First-principles data

Formula; Symmetry; System; Method; Remark; Highest optical phonon frequency at Γ [cm-1]
Li2HgBr4; I-42m; -; r²SCAN; without LO-TO splitting; 317
Ni3Cu2Ge; Cmmm; -; MACE-MPA-0 (machine-learned potential); without LO-TO splitting; 243
Al2Se5; I4/m; under biaxial strain of +1% in the (001) plane; r²SCAN; without LO-TO splitting; 417
9R-barium metasilicate; -; -3% uniaxial deformation along [1-100]; r²SCAN; without LO-TO splitting; 812
In4Al2AsSb5; P3m1; -; GGA-PBEsol; without LO-TO splitting; 312
MgPb2S3; Immm; -; PET-OMAD-S (machine-learned potential); without LO-TO splitting; 243
ZrIrZnIn; F-43m; +2% uniaxial strain along [110], other dimensions held; r²SCAN; without LO-TO splitting; 189
Cd2HgMgS4; Pmm2; -; r²SCAN; without LO-TO splitting; 342
thiophosphoryl fluoride (PSF3); Pmn21; -; rVV10; without LO-TO splitting; 890
TiSnS2Te2; P3m1; with the lattice vectors of ZrSnS2Te2; HSE06+D3(BJ); without LO-TO splitting; 317
Fe2InGe; Fm-3m; -; GGA-PBEsol; "not the ground state; without LO-TO splitting"; 224
titanium ditelluride (TiTe2); Fd-3m; -; GGA-PBEsol; without LO-TO splitting; 255
Pd2AgZn; Fm-3m; -; r²SCAN; without LO-TO splitting; 196
NbRuIrCo; Pmmm; pressurized to 1.5 GPa; HSE; without LO-TO splitting; 231
InGaS3; Cmc21; -; r²SCAN+D3(BJ); without LO-TO splitting; 394
Hf2ZrS2Se4; C2/m; -; HSE06+D3(BJ); without LO-TO splitting; 321